{"compound": "amorphous InGaZnO4 of low density (5.53 g/cm³)", "system": "O atom (bonded to 1 Ga and 3 Zn; 3.59 Å from the defect) at an O vacancy (charge +2; the missing O was bonded to 2 In and 1 Ga; nearest metals In at 2.1 Å, In at 2.5 Å, Ga at 2.6 Å, Ga at 3.2 Å and Zn at 3.6 Å)", "method": "HSE06 on r2SCAN geometries", "remark": "such values missed their lab check; a learned potential made the glass; includes a lasting rearrangement of the glass", "quadrupole coupling C_Q of ¹⁷O [MHz]": 2.77}
{"compound": "non-crystalline In–Ga–Zn oxide with [In]:[Ga]:[Zn] = 4:2:3", "system": "O atom (bonded to 3 In and 1 Ga; 3.76 Å from the defect) at an O vacancy holding one H (charge +1; as H on metal; the missing O was bonded to 2 In and 2 Zn; nearest metals Zn at 1.8 Å, Zn at 1.9 Å, In at 2.0 Å, In at 2.6 Å and In at 3.7 Å)", "method": "r²SCAN", "remark": "such values missed their lab check; a learned potential made the glass", "quadrupole coupling C_Q of ¹⁷O [MHz]": 2.34, "field-gradient asymmetry η": 0.19}